First-principles data

Crystal & System & Functional & Remark & Result \\
\hline
aqueous cleavage of the Zn-O bond of Zn(OH)(H2O)2-OIn(OH)2(H2O) (a cluster model of an oxide of In, Ga, Zn or Sn, such as IGZO or ITO) by acid hydrolysis with H3O⁺ & 3 further explicit waters, etchant at 1 mol/L, hydrolysis & ωB97M-V/C-PCM//B3LYP-D4 & this method missed its lab check; the change with temperature is unreliable; the metal has fewer neighbors than in many solids, so may react far more easily than its film; the metal may hold too few waters; ωB97M-V's barriers on metals are below measured ones; forms with a further bridge, which can be much lower, were left out & common logarithm of the transition-state theory (TST) rate per bond per second in 1 molar etchant at 80 °C 7.6; common logarithm of the transition-state theory (TST) rate per bond per second in 1 molar etchant at 160 °C 8.4 \\
aqueous cleavage of the Si-O bond of Si(OH)2-O in the ring Si(OH)2O(SiH2O)3 (a cluster model of SiO2) by H3PO4 & 3 further explicit waters, etchant at 1 mol/L, associative path & PBE0-D3(BJ)/SMD//B3LYP-D4 & this method missed its lab check; the change with temperature is unreliable & common logarithm of the transition-state theory (TST) rate per bond per second in 1 molar etchant at 80 °C 0.3; common logarithm of the transition-state theory (TST) rate per bond per second in 1 molar etchant at 160 °C 0.4 \\
the aqueous cleavage of the Si-N bond of Si(NH2)F2-NH2 (a cluster model of silicon nitride) by water & 3 further explicit waters, in pure water, associative path & LC-ωPBE-D3(BJ)/SMD//B3LYP-D4 & this method missed its lab check; the change with temperature is unreliable; ωB97M-V's Si-N barriers are far below those from measured etch rates & lg(k/s⁻¹) per bond from Eyring theory in pure H2O at 80 °C 5.6; lg(k/s⁻¹) per bond from Eyring theory in pure H2O at 160 °C 5.3 \\
the aqueous cleavage of the Si-O bond of Si(OH)3-OSi(OH)3 (a cluster model of SiO2) by HF2⁻ with NH4⁺ & 3 further explicit waters, etchant at 1 mol/L, its parts already together, associative path & PBE0-D3(BJ)/SMD//B3LYP-D4 & this method missed its lab check; the change with temperature is unreliable & log10 of the pseudo-first-order Eyring rate constant per bond in s⁻¹ at 80 °C and 1 mol/L preassociated etchant 5.3 \\
Si–O bond hydrolysis of the low-k SiCOH model cluster Si(CH3)2(OH)-OSi(OH)3 in liquid water & 3 further explicit waters, in pure water, associative path & r2SCAN-D4/SMD//B3LYP-D4 & this method missed its lab check; the change with temperature is unreliable & lg(k/s⁻¹) per bond from Eyring theory in pure H2O at 80 °C -6.2; lg(k/s⁻¹) per bond from Eyring theory in pure H2O at 160 °C -4.5 \\
the aqueous cleavage of the Ge-H bond of Ge(SiH3)(OH)2-H (a cluster model of SiGe) by F⁻ & 3 further explicit waters, etchant at 1 mol/L, associative path & r2SCAN-D4/SMD//B3LYP-D4 & this method missed its lab check; the change with temperature is unreliable; ωB97M-V's barriers for Ge and SiGe are far above those from measured etch rates & common logarithm of the transition-state theory (TST) rate per bond per second in 1 molar etchant at 80 °C -5.6 \\
H2SO4-assisted hydrolysis of the B-O bond in B(OH)2-OSi(OH)3 (a borosilicate glass cluster model) in aqueous solution & 3 further explicit waters, etchant at 1 mol/L, its parts already together, associative path & PBE0-D3(BJ)/SMD//B3LYP-D4 & this method missed its lab check; the change with temperature is unreliable & log10 of the pseudo-first-order Eyring rate constant per bond in s⁻¹ at 80 °C and 1 mol/L preassociated etchant 3.4; log10 of the pseudo-first-order Eyring rate constant per bond in s⁻¹ at 160 °C and 1 mol/L preassociated etchant 3.2 \\
aqueous cleavage of the Si-O bond of Si(C2H5)(OH)2-OSiH3 (a cluster model of a low-k film or a silane's monolayer) by water (helped by H3PO4) & 3 further explicit waters, etchant at 1 mol/L, associative path & r2SCAN-D4/SMD//B3LYP-D4 & this method missed its lab check; the change with temperature is unreliable & common logarithm of the transition-state theory (TST) rate per bond per second in 1 molar etchant at 80 °C -2.0; common logarithm of the transition-state theory (TST) rate per bond per second in 1 molar etchant at 160 °C -1.4 \\
aqueous Y(OH)F(H2O)-OY(OH)2(H2O) + HCl reaction (Y–O cleavage, Y2O3 cluster model) & 3 further explicit waters, etchant at 1 mol/L, its parts already together, a path on which the metal first binds the new group & LC-ωPBE-D3(BJ)/SMD//B3LYP-D4 & this method missed its lab check; the change with temperature is unreliable; the metal has fewer neighbors than in many solids, so may react far more easily than its film; the metal may hold too few waters; ωB97M-V's barriers on metals are below measured ones; forms with a further bridge, which can be much lower, were left out & log10 of the pseudo-first-order Eyring rate constant per bond in s⁻¹ at 80 °C and 1 mol/L preassociated etchant 5.5 \\
oxidation of the In–As bond in the InAs cluster model In(OH)2(H2O)-AsH2 by HO2⁻ in water & 3 further explicit waters, etchant at 1 mol/L, multistep oxidation & ωB97M-V/C-PCM//B3LYP-D4 & this method missed its lab check; the change with temperature is unreliable; probably too high, as this functional overestimates saddles with a long O-O bond; the metal has fewer neighbors than in many solids, so may react far more easily than its film; the metal may hold too few waters; ωB97M-V's barriers on metals are below measured ones & common logarithm of the transition-state theory (TST) rate per bond per second in 1 molar etchant at 80 °C -4.6 \\
reaction in which peracetic acid oxidizes the Ge–Si bond of the SiGe model cluster GeHF2–SiH3 in water & 3 further explicit waters, etchant at 1 mol/L, multistep oxidation & r2SCAN-D4/SMD//B3LYP-D4 & this method missed its lab check; the change with temperature is unreliable; ωB97M-V's barriers for Ge and SiGe are far above those from measured etch rates & common logarithm of the transition-state theory (TST) rate per bond per second in 1 molar etchant at 80 °C 2.5 \\
Si–O bond-breaking reaction of the SiO2 model cluster Si(OH)2F-OSiH3 with AcOH in water & 3 further explicit waters, etchant at 1 mol/L, associative path & LC-ωPBE-D3(BJ)/SMD//B3LYP-D4 & this method missed its lab check; the change with temperature is unreliable & common logarithm of the transition-state theory (TST) rate per bond per second in 1 molar etchant at 80 °C -1.0 \\
OH⁻-induced Si–Si bond breaking in SiH(OSiH3)2–SiH3 in water (cluster model for native silicon oxide) & 3 further explicit waters, etchant at 1 mol/L, associative path & ωB97M-V/C-PCM//B3LYP-D4 & this method missed its lab check; the change with temperature is unreliable; rough, as its top isn't a saddle & common logarithm of the transition-state theory (TST) rate per bond per second in 1 molar etchant at 80 °C 4.4 \\
OH⁻-induced Si–N scission of Si(NHSiH3)(OSiH3)(OH)-NHSiH3 (SiON cluster model) in water & 3 further explicit waters, etchant at 1 mol/L, associative path & LC-ωPBE-D3(BJ)/SMD//B3LYP-D4 & this method missed its lab check; the change with temperature is unreliable; ωB97M-V's Si-N barriers are far below those from measured etch rates & common logarithm of the transition-state theory (TST) rate per bond per second in 1 molar etchant at 80 °C 4.2 \\
oxidation of the Si–H bond in the silicon cluster model SiH(SiH3)2–H by aqueous Br2 & 3 further explicit waters, etchant at 1 mol/L, one-step oxidation & ωB97M-V/C-PCM//B3LYP-D4 & this method missed its lab check; the change with temperature is unreliable; rough, as its top isn't a saddle & common logarithm of the transition-state theory (TST) rate per bond per second in 1 molar etchant at 80 °C 4.4 \\
the aqueous cleavage of the Si-N bond of Si(NH2)2F-NHSiH3 (a cluster model of silicon nitride) by HF & 2 further explicit waters, etchant at 1 mol/L, associative path & DLPNO-CCSD(T)/CBS//B3LYP-D4 plus ωB97M-V/SMD solvation & this method missed its lab check; the change with temperature is unreliable; probably overstates the barrier, as another protonated group would leave first; ωB97M-V's Si-N barriers are far below those from measured etch rates & common logarithm of the transition-state theory (TST) rate per bond per second in 1 molar etchant at 80 °C 2.7 \\
water attack on cluster-modeled GaN (GaCl2(H2O)-NH2) with Ga-N bond rupture in aqueous solution & 3 further explicit waters, in pure water, hydrolysis & LC-ωPBE-D3(BJ)/SMD//B3LYP-D4 & this method missed its lab check; the change with temperature is unreliable; the metal has fewer neighbors than in many solids, so may react far more easily than its film; the metal may hold too few waters; ωB97M-V's barriers on metals are below measured ones & lg(k/s⁻¹) per bond from Eyring theory in pure H2O at 80 °C 3.6; lg(k/s⁻¹) per bond from Eyring theory in pure H2O at 160 °C 4.0 \\
the aqueous cleavage of the Si-Ge bond of Si(GeH3)(OH)2-GeH3 (a cluster model of SiGe) by HF & 3 further explicit waters, etchant at 1 mol/L, associative path & r2SCAN-D4/SMD//B3LYP-D4 & this method missed its lab check; the change with temperature is unreliable; ωB97M-V's barriers for Ge and SiGe are far above those from measured etch rates & common logarithm of the transition-state theory (TST) rate per bond per second in 1 molar etchant at 80 °C 4.5 \\
aqueous cleavage of the Si-Si bond of SiH2(OH)-SiH2BH3⁻ (a cluster model of boron-doped silicon) by water & 3 further explicit waters, in pure water, direct path with no adduct & LC-ωPBE-D3(BJ)/SMD//B3LYP-D4 & this method missed its lab check; the change with temperature is unreliable & lg(k/s⁻¹) per bond from Eyring theory in pure H2O at 80 °C -16.6; lg(k/s⁻¹) per bond from Eyring theory in pure H2O at 160 °C -13.0 \\
Si–O bond cleavage in Si(OH)3-OGa(OH)2(H2O) (gallium silicate cluster model) by HF with H3O⁺ in aqueous solution & 3 further explicit waters, etchant at 1 mol/L, its parts already together, associative path & r2SCAN-D4/SMD//B3LYP-D4 & this method missed its lab check; the change with temperature is unreliable; the metal has fewer neighbors than in many solids, so may react far more easily than its film; the metal may hold too few waters; forms with a further bridge, which can be much lower, were left out & log10 of the pseudo-first-order Eyring rate constant per bond in s⁻¹ at 80 °C and 1 mol/L preassociated etchant 5.0 \\
the aqueous cleavage of the Si-O bond of SiH3-OH by HF with H3O⁺ & 3 further explicit waters, etchant at 1 mol/L, its parts already together, associative path & LC-ωPBE-D3(BJ)/SMD//B3LYP-D4 & this method missed its lab check; the change with temperature is unreliable & log10 of the pseudo-first-order Eyring rate constant per bond in s⁻¹ at 80 °C and 1 mol/L preassociated etchant 4.8 \\
aqueous Ga(OH)2(H2O)-NHGa(OH)2(H2O) + HBr reaction (Ga–N cleavage, GaN cluster model) & 3 further explicit waters, etchant at 1 mol/L, its parts already together, a path on which the metal first binds the new group & ωB97M-V/C-PCM//B3LYP-D4 & this method missed its lab check; the change with temperature is unreliable; the metal has fewer neighbors than in many solids, so may react far more easily than its film; the metal may hold too few waters; ωB97M-V's barriers on metals are below measured ones; forms with a further bridge, which can be much lower, were left out & log10 of the pseudo-first-order Eyring rate constant per bond in s⁻¹ at 80 °C and 1 mol/L preassociated etchant 6.6 \\
the aqueous cleavage of the Si-Si bond of Si(SiH3)F2-SiH3 (a cluster model of silicon) by water (helped by ethylenediamine) & 3 further explicit waters, etchant at 1 mol/L, associative path & PBE0-D3(BJ)/SMD//B3LYP-D4 & this method missed its lab check; the change with temperature is unreliable & common logarithm of the transition-state theory (TST) rate per bond per second in 1 molar etchant at 80 °C 7.5 \\
B-O bond breaking by aqueous H3PO4 etchant in a B(OH)F-OSi(OH)3 cluster model of BSG (borosilicate glass) & 3 further explicit waters, etchant at 1 mol/L, associative path & r2SCAN-D4/SMD//B3LYP-D4 & this method missed its lab check; the change with temperature is unreliable & common logarithm of the transition-state theory (TST) rate per bond per second in 1 molar etchant at 80 °C 6.1; common logarithm of the transition-state theory (TST) rate per bond per second in 1 molar etchant at 160 °C 5.1 \\